Q: What does PBEsol ΔSCF on r²SCAN+rVV10 geometries give for an N atom (in H3N2; bonded to H and N, and to 2 Pt of the surface) of the adsorbed product of the step N2H4 → NHNH2* + H* (N2H4 dissociates at a bond to H) on bare Pt(111) (coverage 0.94 per nm²) (remark: the program warned about the relaxation's electronic state; the product may have lower forms)?
A: The N 1s binding energy (referenced to the Fermi level, calibrated to one measured line) is 399.68 eV.

Task: estimate the r²SCAN ΔSCF on r²SCAN+rVV10 geometries result for an N atom (bonded to 2 C and Hf, and to Hf of the surface) of intact adsorbed Hf(NEtMe)4 on (-111) face of monoclinic-phase HfO<sub>2</sub> hydroxylated to 2.3 terminal and 2.3 bridging OH nm⁻² with 2.3 coadsorbed H<sub>2</sub>O nm⁻² (adsorption density 0.76 nm⁻²) (remark: its lab check passed, but had no case like this; at best metastable, as a reacted form is lower; a bond of the surface opens).
Answer: binding energy E<sub>b</sub> of the nitrogen 1s level with respect to the vacuum level of the surface without adsorbates (calibrated to one measured line) 402.71 eV

Q: What does PBEsol ΔSCF on r²SCAN+rVV10 geometries give for an N atom (in C4H13HfN2O; bonded to 2 C and Hf) of the adsorbed product of the step O-Hf(NMe2)3* + H2O → O-Hf(NMe2)2(OH)* + HNMe2 (earlier: Hf(NMe2)4 binds at O-H and loses NMe2 as HNMe2) on amorphous InGaZnO<sub>4</sub> surface with OH at an areal density of 6.9 nm⁻² (adsorption density 0.86 nm⁻²) (remark: its lab check passed, but had no case like this; one small patch, and a learned potential made the glass; the surface is metastable, as it has a lower form; the product may have lower forms)?
A: The binding energy E<sub>b</sub> of the nitrogen 1s level with respect to the vacuum level of the surface without adsorbates (calibrated to one measured line) is 402.68 eV.

Task: estimate the PBEsol ΔSCF on r²SCAN+rVV10 geometries result for an N atom (bonded to Ta of the surface) of adsorbed atomic N on bare cubic TaN(100), distorted (coverage 0.65 per nm²) (remark: its lab check passed, but had no case like this; the thin slab distorts; the surface is metastable, as it has a lower form; the slab is probably too thin, so it may be 0.4 eV off; a bond of the surface opens).
Answer: N 1s binding energy (referenced to the Fermi level, calibrated to one measured line) 395.02 eV and N 1s chemical shift referenced to the substrate's own N 1s line -3.62 eV

Q: What does r²SCAN ΔSCF on r²SCAN+rVV10 geometries give for an N atom (in C8H25N4Ti; bonded to H, 2 C and Ti; donating an H bond to O) of reacted Ti(NMe2)4 (turned into C8H25N4Ti (with H from the slab, on O)) on (0001)-oriented β-Si<sub>3</sub>N<sub>4</sub> with surface concentrations of 6.0 × 10¹⁴ OH/cm² and 6.0 × 10¹⁴ NH/cm² (adsorption density 0.67 nm⁻²) (remark: its lab check passed, but had no case like this; the surface is metastable, as it has a lower form; other products may be lower)?
A: The binding energy E<sub>b</sub> of the nitrogen 1s level with respect to the vacuum level of the surface without adsorbates (calibrated to one measured line) is 405.62 eV, the N 1s chemical shift referenced to the substrate's own N 1s line is 2.79 eV, the initial-state component of the N 1s binding energy shift with respect to the substrate line is 1.97 eV and the final-state contribution to the N 1s core-level shift relative to the substrate peak is 0.82 eV.

Q: What does r²SCAN ΔSCF on r²SCAN+rVV10 geometries give for an N atom (in NO; bonded to O, and to C of the surface) of reacted NO (turned into CH3NO (with CH3 from the slab, on Si)) on CH<sub>3</sub>-terminated amorphous SiO<sub>2</sub> (4.1 Si-CH<sub>3</sub> nm⁻²) (adsorption density 0.69 nm⁻²) (remark: its lab check passed, but had no case like this; one small patch, and a learned potential made the glass; other products may be lower; less sure, as electrons probably drifted into a level that the hole pulls down; about the mean of a spin-split line)?
A: The binding energy E<sub>b</sub> of the nitrogen 1s level with respect to the vacuum level of the surface without adsorbates (calibrated to one measured line) is 405.91 eV.

Task: estimate the PBEsol ΔSCF on r²SCAN+rVV10 geometries result for a surface N atom (bonded to 5 Ti, and to Zn of the adsorbate; level with the adsorbate-free surface's top heavy atom) beside intact adsorbed ZnMe2 on clean (100) surface of TiN (adsorption density 0.86 nm⁻²) (remark: its lab check passed, but had no case like this).
Answer: N 1s binding energy (referenced to the Fermi level, calibrated to one measured line) 397.30 eV and N 1s chemical shift referenced to the substrate's own N 1s line -0.14 eV

Q: What does r²SCAN ΔSCF on r²SCAN+rVV10 geometries give for an N atom (in C6H18N3Zr; bonded to 2 C and Zr, and to Zr of the surface) of the adsorbed product of the step O-H* + Zr(NMe2)4 → O-Zr(NMe2)3* + HNMe2 on surface-hydroxylated m-ZrO<sub>2</sub>(001) (7.5 OH_br/nm²) (adsorption density 0.93 nm⁻²) (remark: its lab check passed, but had no case like this; the product may have lower forms)?
A: The binding energy E<sub>b</sub> of the nitrogen 1s level with respect to the vacuum level of the surface without adsorbates (calibrated to one measured line) is 402.81 eV.

Task: estimate the PBEsol ΔSCF on r²SCAN+rVV10 geometries result for an N atom (in NH2; bonded to 2 H, and to Al of the surface) of the adsorbed product of the step NH3 → NH2* + H* (NH3 dissociates at a bond to H) on pristine α-Al<sub>2</sub>O<sub>3</sub>(0001) (adsorption density 0.73 nm⁻²) (remark: the product may have lower forms).
Answer: binding energy E<sub>b</sub> of the nitrogen 1s level with respect to the vacuum level of the surface without adsorbates (calibrated to one measured line) 402.44 eV

Q: What does RPBE ΔSCF on r²SCAN+rVV10 geometries give for an N atom (bonded to C and W, and to Ti of the surface) of intact adsorbed W(NtBu)2(NMe2)2 on clean C54-TiSi<sub>2</sub>(001) slab (adsorption density 0.64 nm⁻²) (remark: its lab check passed, but had no case like this; the thin slab distorts; the surface is metastable, as it has a lower form; partly dissociated, with a bond stretched by over 18%; a bond of the surface opens)?
A: The N 1s binding energy (referenced to the Fermi level, calibrated to one measured line) is 396.43 eV.

Q: What does PBEsol ΔSCF on r²SCAN+rVV10 geometries give for an N atom (in C6H16NSi; bonded to 2 C and Si) of reacted SiH3(NiPr2) (split into C6H16ClNSi (with Cl from the slab, with no bond to the surface) and H (on Ge)) on Si<sub>0.5</sub>Ge<sub>0.5</sub>(100)-(2×1) slab whose dimer atoms each carry one Cl (adsorption density 0.82 nm⁻²) (remark: its lab check passed, but had no case like this; one random arrangement of the alloy; other products may be lower)?
A: The binding energy E<sub>b</sub> of the nitrogen 1s level with respect to the vacuum level of the surface without adsorbates (calibrated to one measured line) is 403.42 eV.

Task: estimate the PBEsol ΔSCF on r²SCAN+rVV10 geometries result for an N atom (bonded to 2 C and Zr, and to W of the surface; one of 2 alike) of intact adsorbed ZrCp(NMe2)3 on bare W(110) surface (adsorption density 0.88 nm⁻²) (remark: its lab check passed, but had no case like this; partly dissociated, with a bond stretched by over 18%).
Answer: N 1s binding energy (referenced to the Fermi level, calibrated to one measured line) 398.85 eV